crystal, case, functional, remark, minimum Si–Si bond length [Å], longest Si–Si bond length [Å], smallest bonded Si–Ti distance [Å], largest bond length d(Si–Ti) [Å], bond length between surface Si and adsorbate C [Å]
bare (001) surface of C54-TiSi2, "surface Si atom (bonded to 2 Si and 4 Ti, and to C of the adsorbate; 0.2 Å above the adsorbate-free surface's top heavy atom) beside intact adsorbed CH3, adsorbate coverage of 0.64 per nm²", r2SCAN+rVV10, "the thin slab distorts; the surface is metastable, as it has a lower form", 2.51, 2.59, 2.65, 3.02, 1.95